According to r2SCAN ΔSCF on r2SCAN+rVV10 geometries, a C atom (in C10H10O3Y; bonded to H, O and 2 C; one of 2 alike) of the adsorbed product of the step O-Y(C5H5)2* + O3 → O-Y(C5H5)(C5H5O3)* (earlier: YCp3 binds at O-H and loses Cp as CpH) on α-cristobalite SiO2(101) with 4.9 single silanols per nm² (coverage 0.61 per nm²) (remark: its lab check passed, but had no case like this; the product may have lower forms) has a binding energy E_b of the carbon 1s level with respect to the vacuum level of the surface without adsorbates (calibrated to one measured line) of 291.70 eV.